First-principles data

According to r2SCAN, OsRu2Pd4 (C2/m) has an average DOS within approximately ±0.4 eV of the Fermi level of 1.087 states/eV per atom and a mixing energy relative to Os3Pd4 and Ru3Pd4 in the C2/m structure of -7.576 meV atom⁻¹.
At the N12 level, HfMnIr2Co2Al2 (P-4m2) shows an average DOS within approximately ±0.4 eV of the Fermi level of 0.301 states/eV per atom, a spin polarization around the Fermi energy of 48.49 % and a highest spin moment of any atom of 3.054 Bohr magnetons.
According to WC, Nb4W3 (C2/m) has an average DOS within approximately ±0.4 eV of the Fermi level of 0.772 states/eV per atom.
According to LDA, Cd at the Au position in AuAg (P-6m2) (12.5% Cd-doped) has an average DOS within approximately ±0.4 eV of the Fermi level of 0.278 states/eV per atom.
According to r2SCAN+SOC, B at the C position (site 4 of 7) in Hf3Ta3NbC7 (P1) (substitution level 1/14) has an average DOS within approximately ±0.4 eV of the Fermi level of 0.251 states/eV per atom.
At the PBEsol level, Ta at the Mo position (8-fold site) in Mo6Cr7 (R-3m) (substitution level 1/24) shows an average DOS within approximately ±0.4 eV of the Fermi level of 1.122 states/eV per atom.
At the r2SCAN level, V3B3C (Cmcm) shows an average DOS within approximately ±0.4 eV of the Fermi level of 0.397 states/eV per atom.
At the r2SCAN level, CeNiAl3Si (Cm) (remark: doubtful: the average over energy may be far from the value at the Fermi level itself, and can even change the other way) shows an average DOS within approximately ±0.4 eV of the Fermi level of 1.091 states/eV per atom.
At the r2SCAN level, V6GeSb (Pm-3) shows an average DOS within approximately ±0.4 eV of the Fermi level of 1.069 states/eV per atom.
At the OFR2 level, TiVGe (Pnma) shows an average DOS within approximately ±0.4 eV of the Fermi level of 0.655 states/eV per atom.
At the r2SCAN+SOC level, V5Ru6Si (Cmmm) shows an average DOS within approximately ±0.4 eV of the Fermi level of 1.005 states/eV per atom.
At the HSE06 level, Al at the Zn position (next to 2 Ni and 7 Zn) in NiZn6 (Cmcm) (substitution level 1/24) shows an average DOS within approximately ±0.4 eV of the Fermi level of 0.207 states/eV per atom.